Calculated properties

Q: What does r2SCAN+rVV10 give for tetragonal MnAl(001) grown on monoclinic ScAl3N4(010) [wurtzite (11-20)]?
A: The closest atomic contact across the interface is 1.95 Å.

Task: estimate the r2SCAN+rVV10 result for hexagonal TaS2(0001) grown on rhombohedral LaCuO2(01-12).
Answer: closest atomic contact across the interface 3.00 Å and interface dipole barrier 1.66 eV

Task: estimate the r2SCAN+rVV10 result for cubic TmMg(110) grown on orthorhombic Ca2GeO4(010).
Answer: closest atomic contact across the interface 2.13 Å and interface dipole barrier 2.29 eV

Task: estimate the r2SCAN+rVV10 result for orthorhombic V2MoO8(010) grown on cubic PbTiO3(110).
Answer: closest atomic contact across the interface 1.77 Å

Q: What does r2SCAN+rVV10 give for P6422 TaSi2(0001) on R-3c TeO3(0001)?
A: The closest atomic contact across the interface is 1.62 Å.

Q: What does r2SCAN+rVV10 give for I4/mcm W5Si3(101) on Cmcm MgTi2O5(001)?
A: The closest atomic contact across the interface is 1.93 Å and the interface dipole barrier is 0.39 eV.

Q: What does r2SCAN+rVV10 give for Fm-3m CrN(100) on R-3m Cs2O(10-14)?
A: The closest atomic contact across the interface is 2.05 Å and the interface dipole barrier is 3.62 eV.

Task: estimate the r2SCAN+rVV10 result for tetragonal NbP(103) grown on cubic CaF2(111).
Answer: closest atomic contact across the interface 2.10 Å and interface dipole barrier 1.26 eV

Q: What does r2SCAN+rVV10 give for tetragonal Cu2CdSiTe4(001) grown on tetragonal AgLaOS(001)?
A: The closest atomic contact across the interface is 2.21 Å.

Task: estimate the r2SCAN+rVV10 result for cubic BaMoO3(111) grown on orthorhombic MgGeN2(010).
Answer: closest atomic contact across the interface 1.82 Å and interface dipole barrier -0.03 eV

Task: estimate the r2SCAN+rVV10 result for tetragonal MgGeAs2(100) grown on cubic AlAs(100), fit 2.
Answer: minimum atom–atom separation across the interface 2.44 Å

Task: estimate the r2SCAN+rVV10 result for trigonal NiTe2(0001) grown on tetragonal Sr2TiO4(001).
Answer: closest atomic contact across the interface 3.08 Å and interface dipole barrier 1.14 eV